{"compound": "CsTeSe3", "space_group": "P21/c", "method": "r2SCAN+rVV10", "theoretical band gap [eV]": 0.9}
{"compound": "Ge2 Hf1 Zr2", "space_group": "P4/mbm, tetragonal", "method": "r2SCAN meta-GGA", "theoretical band gap [eV]": 0.0}